When CdZnTe$_2$ (R3m) (-3% biaxial strain in the (0001) plane, other dimensions held) is calculated with PBEsol, the strain energy is 20.03 meV per atom and the direction-averaged in-plane stress σ$_{ip}$ (positive for tension) is -3.586 GPa.
When Pb$_4$MgSe$_2$Te$_3$ (I4mm) is calculated with r2SCAN+rVV10 (remark: doubtful), the direction-averaged hole mass m$_h$ (harmonic mean) is 0.200 mₑ.
When Cd$_8$SeS$_3$Te$_4$ (Pm) (at 2 GPa) is calculated with HSE12s, the calculated minimum vertical band gap is 0.950 eV.
We ran optB88-vdW on SrCaAu$_2$In$_8$ (Pmm2) and found that its density of electronic states g(E) within roughly 0.4 eV on either side of the Fermi level is 0.427 states/eV per atom.